First-principles data

Crystal & System & Method & Remark & Quadrupole coupling C_Q of ¹⁷O [MHz] \\
\hline
underdense amorphous InGaZnO$_{4}$ of density 5.24 g/cm³ & O atom (bonded to 2 Ga and 1 Zn at 1.86 to 1.96 Å), quenched sample no. 8, free of defects & HSE06 on r2SCAN geometries & such values missed their lab check; a learned potential made the glass & 5.13 \\